K2CeCu2Se4 [C2/m] / r²SCAN+rVV10 / calculated least direct gap: 0.30 eV
Gd5O4(TeO3)2Cl3 [C2/m] / HSE06 hybrid DFT / calculated least direct gap: 4.98 eV / calculated band gap with spin-orbit coupling: 4.79 eV
NaZr2TiF11 [C2/m] / HSE06 hybrid DFT / calculated least direct gap: 1.78 eV
Rb2AuPuO6 [I4/mmm] / HSE06 hybrid DFT / calculated least direct gap: 1.87 eV